According to DFT-r2SCAN, orthorhombic FePdNi2B2 (Fmm2, #42) (remark: not the ground state) has a net magnetic moment μ of 0.5 μB/atom.